Computed values

crystal	space group	system	theory	remark	surface energy σ [J m⁻²]
La2Bi	#139	(112) surface	r²SCAN+rVV10	-	0.87
LiAlSiTe4	#82	(211) surface	r²SCAN+rVV10	-	0.50
B8O	#160	(01-12) surface	DFT (r2SCAN)	may be polar	2.70
La6Rh5	#58	(001) surface	DFT (r2SCAN)	-	0.97
Rb2Cu2TeS	Pmmn	(001) surface	DFT (r2SCAN)	-	0.09
CuSiB6	#64	(100) surface	DFT (r2SCAN)	may be polar	2.17
RbSiF5	#14	(11-1) surface	r²SCAN+rVV10	-	0.27
WSi2	#66	(001) surface	DFT (r2SCAN)	-	2.26
K2F	P63/mmc	(10-14) surface	DFT (r2SCAN)	-	0.10
Ba3SrTi4O12	#107	(100) surface	DFT (r2SCAN)	-	1.25
Ag2Al2Te3Se	#5	(110) surface	r²SCAN+rVV10	-	0.45
CaSn2Bi	#63	(041) surface	r²SCAN+rVV10	-	0.58
Sr8Sb5Br	I-4	(110) surface	r²SCAN+rVV10	-	0.68
K3Pd8Hg	#160	(0001) surface, another cut	r²SCAN+rVV10	-	0.92
Na14Cd3Sb4O20	#2	(11-1) surface	DFT (r2SCAN)	may be polar	0.79
Cu2RhSiTe4	#121	(001) surface	DFT (r2SCAN)	-	0.25